DFT results

formula & case & functional & minimum adsorbate–surface Co–Si distance [Å] & shortest Co-Co bond length at the adsorbate/surface interface [Å] & minimum adsorbate–surface N–Co distance [Å] & minimum adsorbate–surface C–Co distance [Å] & maximum C–C bond distance in the adsorbate [Å] & d$_{max}$(C-N) within the adsorbate [Å] \\
\hline
Co(iPr-dad)2 adsorbed on Si-terminated CoSi2(111) precovered with 6.1 Co per nm² & 1.49 nm² cell, iPr-dad: 1,4-diisopropyl-1,4-diazabutadiene & rev-vdW-DF2 & 2.41 & 2.52 & 1.93 & 1.97 & 1.53 & 1.49 \\